## Im-3m Cr(110) on Imma MgB7(010)
r2SCAN+rVV10 with HSE06 band edges results
remark: this method failed a lab check: a barrier's change between two metals on one substrate
electron barrier: 1.12 eV
hole barrier: 1.03 eV

## cubic cobalt(100)/tetragonal BST50(110) [perovskite (100)]
r2SCAN+rVV10 with HSE06 band edges results
remark: this method failed a lab check: a barrier's change between two metals on one substrate
electron barrier: 0.38 eV
hole barrier: 2.92 eV